DFT results

With SevenNet-l3i5 (machine-learned potential), we obtain for Mo_{Sn}^{0} (9-fold site) in tetragonal Sn5Mo in I4/mcm, No. 140 (supercell of 24 atoms, under molybdenum-rich conditions) a formation energy of 0.78 eV.
Calculations on a neutral Sn vacancy (site 1 of 3) in Sn3GeSSe7 in P3m1 (48-atom cell, from the pure elements) with optB88-vdW (remark: doubtful: it includes the strain energy of another functional's geometry) yield a formation energy of 2.22 eV.
With HSE06, we obtain for a neutral Ge vacancy (site 1 of 3) in Ir5Ge7 in I4mm (36-atom cell, Ge-rich) (remark: doubtful: it includes the strain energy of another functional's geometry) a formation energy of 2.50 eV.
Calculations on Al_{Ti}^{0} (14-fold site) in hexagonal Al2Ti6P in P-62m, No. 189 (supercell size: 54 atoms, reference: pure elements) with r2SCAN yield a formation energy of 0.31 eV.
Calculations on V_{Au}^{0} (5-fold site) in triclinic Zn7Au4Ca3 in P-1, No. 2 (supercell size: 28 atoms, reference: pure elements) with PET-MAD-S 1.6 (machine-learned potential) yield a formation energy of 1.99 eV.
Calculations on V_{Ti}^{0} (next to 12 Fe, 3 Pt and 1 Ti) in trigonal PtFe8Ti3 in P3m1, No. 156 (supercell size: 36 atoms, reference: pure elements) with SOGGA (remark: doubtful: it includes the strain energy of another functional's geometry) yield a formation energy of 4.68 eV.
With PBEsol, we obtain for Vac_{V}^{0} in rhombohedral CoV3Ta2 in R-3m, No. 166 (supercell size: 24 atoms, reference: pure elements) a formation energy of 2.62 eV.
With PBEsol, we obtain for Pb_{Se}^{0} (site 4 of 4) in trigonal Pb2MgSe3 in P-3m1, No. 164 (supercell size: 48 atoms, reference: pure elements) (remark: doubtful) a formation energy of 3.63 eV.